Task: estimate the PBEsol result for La4RhPd [P4/mcc, tetragonal].
Answer: bulk modulus B_0 50 GPa

Q: What does PET-OMat-S (machine-learned potential) give for IrPtTe6 [R-3, rhombohedral]?
A: The bulk modulus B_0 is 68 GPa.

Q: What does r2SCAN give for CdHg3SSe3 [Amm2, orthorhombic]?
A: The bulk modulus B_0 is 52 GPa.

Q: What does PBEsol give for SrIn2SnO6 [R-3, rhombohedral]?
A: The bulk modulus B_0 is 93 GPa.

Task: estimate the SevenNet-0 (machine-learned potential) result for CsLiTeCl6 [P312, trigonal].
Answer: bulk modulus B_0 15 GPa

Task: estimate the PET-OMat-S (machine-learned potential) result for La2YB6 [R-3m, rhombohedral].
Answer: bulk modulus B_0 115 GPa

Q: What does PBEsol give for LaRhCoAs2 [P4/nmm, tetragonal]?
A: The bulk modulus B_0 is 151 GPa.

Task: estimate the PBEsol result for Ti8TaWCo6 [I4/mmm, tetragonal].
Answer: bulk modulus B_0 190 GPa